Calculated properties

| Formula | Space group | Functional | Remark | Result |
|---|---|---|---|---|
| P-3m1 MgCl2(0001) on P-3m1 Mg3Nb6O11(10-10) | - | r²SCAN+rVV10 with HSE06 band edges | - | valence band discontinuity ΔE_v (positive if higher in MgCl2) -4.36 eV; conduction band discontinuity ΔE_c (positive if higher in MgCl2) 1.46 eV |
| Y6CN2 | C2/m | r²SCAN | - | total magnetic moment per atom 0.00 μ_B/atom |
| SrS(100) (Fm-3m) on top of Na2Se(111) (Fm-3m) | - | r²SCAN+rVV10 with HSE06 band edges | - | valence band discontinuity ΔE_v (positive if higher in SrS) -0.134 eV; conduction band discontinuity ΔE_c (positive if higher in SrS) 0.335 eV |
| HfO2(110) (Fm-3m)/NdAlO3(01-12) (R-3c) interface | - | r²SCAN+rVV10 | - | W_sep 2.10 J/m2; minimum interfacial distance 1.97 Å; interface dipole 1.45 eV |
| GaAuCa | Pnma | r²SCAN | - | formation energy per atom -0.77 eV/atom |
| HfTiC2 | R-3m | r²SCAN | - | crystallographic density D_x 9.17 g/cm³; E_compound − E_competing phases 47 meV per atom; cohesive energy 7.55 eV/atom; DOS at the Fermi level 0.12 per eV per atom |
| ZrGeO4(001) (I41/a) covered by Ta(110) (Im-3m), fit 2 | - | r²SCAN+rVV10 with HSE06 band edges | this method failed a lab check: a barrier's change between two metals on one substrate | E_c − E_F at the interface 1.32 eV; E_F − E_v at the interface 4.50 eV |
| IrTe2/1L-PtS2 | - | r²SCAN+rVV10 with HSE06 band edges | this method failed a lab check: a barrier's change between two contacts, against spectra | E_c − E_F at the interface 0.868 eV; E_F − E_v at the interface 1.78 eV |
| rock-salt ZnO | Fm-3m | DD-RSH-CAM with spin-orbit coupling | - | calculated excess of the smallest direct bandgap over the fundamental bandgap at the DD-RSH-CAM level 0.91 eV |
| P-3m1 HfTe2(0001) on Fm-3m Cu(100), fit 3 | - | r²SCAN+rVV10 | - | W_sep 1.03 J/m2; minimum interfacial distance 2.54 Å; Φ(HfTe2) − Φ(Cu) 0.230 eV |
| Al2O3(0001) (R-3c) on top of Sb2Te3(0001) (R-3m) | - | r²SCAN+rVV10 with HSE06 band edges | - | valence band discontinuity ΔE_v (positive if higher in Al2O3) -2.83 eV; conduction band discontinuity ΔE_c (positive if higher in Al2O3) 5.15 eV |
| Nb3B4(101) (Immm)/La2O2Se(0001) (P-3m1) interface | - | r²SCAN+rVV10 | this method failed a lab check: work of separation | W_sep 1.72 J/m2 |